cobalt-doped HfO2 in the polar Pca2_1 phase, Co on 6.25% of cation sites with compensating V_O on 3.12% of O sites (cell and ions relaxed to zero stress, single Hf30Co2O62 SQS cell) was studied in r2SCAN meta-GGA (remark: not checked against measurements), where its Hill average of the bulk modulus, KH equals 203 GPa and its Hill shear modulus, GH equals 102 GPa.
polar orthorhombic (Pca21) ZrO2 with Si on 6.25% of the cation sites and uncompensated vacancies on 1.56% of the O sites (stress-free, one quasi-random Zr30Si2O63 cell) was studied in DFT-LDA (remark: not checked against measurements), where its Hill average of the bulk modulus, KH equals 204 GPa and its Hill shear modulus, GH equals 89 GPa.
polar orthorhombic (Pca21) HfO2 with Ni on 6.25% of the cation sites and compensating vacancies on 3.12% of the O sites (stress-free, one quasi-random Hf30Ni2O62 cell) was studied in DFT (PBEsol) (remark: not checked against measurements), where its Hill average of the bulk modulus, KH equals 208 GPa and its Hill shear modulus, GH equals 97 GPa.
Within r2SCAN+rVV10, tetragonal (P42/nmc) HfO2:Ni with Ni at a cation-site fraction of 9.38% and compensating V_O at an O-site fraction of 4.69% (cell and ions relaxed to zero stress, single Hf29Ni3O61 SQS cell) (remark: not checked against measurements; the tetragonal cell is distorted, and is tetragonal only on average) is found to have a Hill average of the bulk modulus, KH of 224 GPa and a Hill shear modulus, GH of 100 GPa.
Within DFT-LDA, Gd,Ta-codoped polar orthorhombic Hf0.5Zr0.5O2 (Pca2₁) with 12.5% Gd and 12.5% Ta on the cation sites (cell and ions relaxed to zero stress, single Hf12Zr12Gd4Ta4O64 SQS cell) (remark: not checked against measurements) is found to have a Hill average of the bulk modulus, KH of 216 GPa and a Hill shear modulus, GH of 106 GPa.
Within r2SCAN meta-GGA, polar orthorhombic (Pca21) ZrO2 with Mn on 6.25% of the cation sites and compensating vacancies on 3.12% of the O sites (stress-free, one quasi-random Zr30Mn2O62 cell) (remark: not checked against measurements) is found to have a Hill average of the bulk modulus, KH of 192 GPa and a Hill shear modulus, GH of 92 GPa.
Within DFT (PBEsol), orthorhombic Pca2_1 HfO2 with Al and Si on 12.5% and 6.25% of the cation sites and compensating V_O on 3.12% of the O sites (cell and ions relaxed to zero stress, single Hf26Al4Si2O62 SQS cell) (remark: not checked against measurements; uncertain, as one strain is very soft) is found to have a Hill average of the bulk modulus, KH of 181 GPa and a Hill shear modulus, GH of 75 GPa.
Within r2SCAN+rVV10, tetragonal (P42/nmc) Hf0.5Zr0.5O2:Eu with Eu at a cation-site fraction of 6.25% and compensating V_O at an O-site fraction of 1.56% (cell and ions relaxed to zero stress, single Hf15Zr15Eu2O63 SQS cell) (remark: not checked against measurements) is found to have a Hill average of the bulk modulus, KH of 164 GPa and a Hill shear modulus, GH of 58 GPa.
polar orthorhombic (Pca21) ZrO2 with Y on 3.12% of the cation sites and F on 1.56% of the anion sites (stress-free, one quasi-random Zr31YO63F cell) was studied in HSE06 hybrid DFT (remark: not checked against measurements), where its Hill average of the bulk modulus, KH equals 206 GPa and its Hill shear modulus, GH equals 107 GPa.
Within DFT (PBEsol), orthorhombic Pca2_1 Hf0.5Zr0.5O2 with Gd and Sc on 3.12% and 3.12% of the cation sites and compensating V_O on 1.56% of the O sites (cell and ions relaxed to zero stress, single Hf15Zr15GdScO63 SQS cell) (remark: not checked against measurements) is found to have a Hill average of the bulk modulus, KH of 209 GPa and a Hill shear modulus, GH of 100 GPa.
Within DFT-LDA, ferroelectric Pca21-phase Hf0.5Zr0.5O2 with uncompensated V_O (3.12% of O sites) (cell and ions relaxed to zero stress, single Hf16Zr16O62 SQS cell) (remark: not checked against measurements) is found to have a Hill average of the bulk modulus, KH of 220 GPa and a Hill shear modulus, GH of 111 GPa.
lanthanum and silicon co-doped monoclinic Hf0.5Zr0.5O2 (P21/c) on 6.25% and 3.12% of cation sites respectively, with 1.56% of O sites vacant for charge compensation (cell and ions relaxed to zero stress, single Zr15Hf14La2SiO63 SQS cell) was studied in r2SCAN+rVV10 (remark: not checked against measurements), where its Hill average of the bulk modulus, KH equals 177 GPa and its Hill shear modulus, GH equals 80 GPa.
Within DFT (PBEsol), iron-doped ZrO2 in the polar Pca2_1 phase, Fe on 12.5% of cation sites with compensating V_O on 3.12% of O sites (cell and ions relaxed to zero stress, single Zr28Fe4O62 SQS cell) (remark: not checked against measurements) is found to have a Hill average of the bulk modulus, KH of 177 GPa and a Hill shear modulus, GH of 76 GPa.
Within r2SCAN+rVV10, P42/nmc ZrO2 containing 3.12 cation% Sn and non-compensating O vacancies on 3.12% of the O sublattice (cell and ions relaxed to zero stress, single Zr31SnO62 SQS cell) (remark: not checked against measurements) is found to have a Hill average of the bulk modulus, KH of 185 GPa and a Hill shear modulus, GH of 62 GPa.
Within DFT (PBEsol), manganese-doped Hf0.5Zr0.5O2 in the polar Pca2_1 phase, Mn on 6.25% of cation sites with compensating V_O on 3.12% of O sites (cell and ions relaxed to zero stress, single Hf15Zr15Mn2O62 SQS cell) (remark: not checked against measurements) is found to have a Hill average of the bulk modulus, KH of 199 GPa and a Hill shear modulus, GH of 93 GPa.
yttrium and titanium co-doped monoclinic Hf0.5Zr0.5O2 (P21/c) on 12.5% and 6.25% of cation sites respectively, with 3.12% of O sites vacant for charge compensation (cell and ions relaxed to zero stress, single Hf13Zr13Y4Ti2O62 SQS cell) was studied in r2SCAN+rVV10 (remark: not checked against measurements), where its Hill average of the bulk modulus, KH equals 158 GPa and its Hill shear modulus, GH equals 87 GPa.
orthorhombic Pca2_1 Hf0.5Zr0.5O2 with La and Ga on 6.25% and 6.25% of the cation sites and compensating V_O on 3.12% of the O sites (cell and ions relaxed to zero stress, single Hf14Zr14La2Ga2O62 SQS cell) was studied in DFT-LDA (remark: not checked against measurements), where its Hill average of the bulk modulus, KH equals 204 GPa and its Hill shear modulus, GH equals 94 GPa.
orthorhombic Pca2_1 HfO2 with La and Sc on 6.25% and 6.25% of the cation sites and compensating V_O on 3.12% of the O sites (cell and ions relaxed to zero stress, single Hf28La2Sc2O62 SQS cell) was studied in DFT-LDA (remark: not checked against measurements), where its Hill average of the bulk modulus, KH equals 211 GPa and its Hill shear modulus, GH equals 101 GPa.
Within r2SCAN+rVV10, Co-doped monoclinic Hf0.5Zr0.5O2 (P21/c) with Co on 3.12% of cation sites and charge-compensating vacancies on 1.56% of O sites (cell and ions relaxed to zero stress, single Zr16Hf15CoO63 SQS cell) (remark: not checked against measurements) is found to have a Hill average of the bulk modulus, KH of 186 GPa and a Hill shear modulus, GH of 94 GPa.
orthorhombic Pca2_1 ZrO2 with Al and Ga on 3.12% and 3.12% of the cation sites and compensating V_O on 1.56% of the O sites (cell and ions relaxed to zero stress, single Zr30AlGaO63 SQS cell) was studied in DFT-LDA (remark: not checked against measurements), where its Hill average of the bulk modulus, KH equals 206 GPa and its Hill shear modulus, GH equals 85 GPa.
Within r2SCAN+rVV10, lanthanum and germanium co-doped monoclinic Hf0.5Zr0.5O2 (P21/c) on 6.25% and 3.12% of cation sites respectively, with 1.56% of O sites vacant for charge compensation (cell and ions relaxed to zero stress, single Zr15Hf14La2GeO63 SQS cell) (remark: not checked against measurements) is found to have a Hill average of the bulk modulus, KH of 169 GPa and a Hill shear modulus, GH of 84 GPa.
Within r2SCAN meta-GGA, polar orthorhombic (space group No. 29) HfO2 with Si on 6.25% of cation sites and uncompensated V_O on 3.12% of the O sublattice (cell and ions relaxed to zero stress, single Hf30Si2O62 SQS cell) (remark: not checked against measurements) is found to have a Hill average of the bulk modulus, KH of 204 GPa and a Hill shear modulus, GH of 101 GPa.
Within r2SCAN meta-GGA, neodymium-doped HfO2 in the polar Pca2_1 phase, Nd on 12.5% of cation sites with compensating V_O on 3.12% of O sites (cell and ions relaxed to zero stress, single Hf28Nd4O62 SQS cell) (remark: not checked against measurements; the polar phase is strongly distorted) is found to have a Hill average of the bulk modulus, KH of 190 GPa and a Hill shear modulus, GH of 89 GPa.
Within DFT (PBEsol), polar orthorhombic (Pca21) ZrO2 with uncompensated vacancies on 1.56% of the O sites (stress-free, Zr32O63 cell) (remark: not checked against measurements) is found to have a Hill average of the bulk modulus, KH of 204 GPa and a Hill shear modulus, GH of 102 GPa.
polar orthorhombic (Pca21) Hf0.5Zr0.5O2 with Ti on 3.12% of the cation sites (stress-free, one quasi-random Zr16Hf15TiO64 cell) was studied in r2SCAN+rVV10 (remark: not checked against measurements), where its Hill average of the bulk modulus, KH equals 210 GPa and its Hill shear modulus, GH equals 113 GPa.
Within r2SCAN meta-GGA, Ba,Ta-codoped polar orthorhombic ZrO2 (Pca2₁) with 3.12% Ba and 6.25% Ta on the cation sites (cell and ions relaxed to zero stress, single Zr29Ta2BaO64 SQS cell) (remark: not checked against measurements) is found to have a Hill average of the bulk modulus, KH of 187 GPa and a Hill shear modulus, GH of 98 GPa.
polar orthorhombic (space group No. 29) HfO2 with Si on 6.25% of cation sites and uncompensated V_O on 1.56% of the O sublattice (cell and ions relaxed to zero stress, single Hf30Si2O63 SQS cell) was studied in DFT-LDA (remark: not checked against measurements), where its Hill average of the bulk modulus, KH equals 222 GPa and its Hill shear modulus, GH equals 103 GPa.
monoclinic (P21/c) Hf0.5Zr0.5O2 with C on 6.25% of the cation sites (stress-free, one quasi-random Hf15Zr15C2O64 cell) was studied in r2SCAN+rVV10 (remark: not checked against measurements), where its Hill average of the bulk modulus, KH equals 204 GPa and its Hill shear modulus, GH equals 91 GPa.
polar orthorhombic (Pca21) Hf0.5Zr0.5O2 with Pb on 6.25% of the cation sites and compensating vacancies on 3.12% of the O sites (stress-free, one quasi-random Hf15Zr15Pb2O62 cell) was studied in DFT (PBEsol) (remark: not checked against measurements), where its Hill average of the bulk modulus, KH equals 183 GPa and its Hill shear modulus, GH equals 95 GPa.
Within r2SCAN+rVV10, monoclinic (P21/c) ZrO2 with Al on 6.25% of the cation sites, Si on 3.12% of the cation sites and compensating vacancies on 1.56% of the O sites (stress-free, one quasi-random Zr29Al2SiO63 cell) (remark: not checked against measurements; the monoclinic phase is strongly distorted) is found to have a Hill average of the bulk modulus, KH of 176 GPa and a Hill shear modulus, GH of 81 GPa.
Within DFT (PBEsol), Si-substituted Pca2₁ Hf0.5Zr0.5O2, 9.38% of cation sites (cell and ions relaxed to zero stress, single Zr15Hf14Si3O64 SQS cell) (remark: not checked against measurements; uncertain, as one strain is very soft) is found to have a Hill average of the bulk modulus, KH of 151 GPa and a Hill shear modulus, GH of 74 GPa.
Within r2SCAN+rVV10, polar orthorhombic (Pca21) HfO2 with Ti on 9.38% of the cation sites (stress-free, one quasi-random Hf29Ti3O64 cell) (remark: not checked against measurements) is found to have a Hill average of the bulk modulus, KH of 187 GPa and a Hill shear modulus, GH of 113 GPa.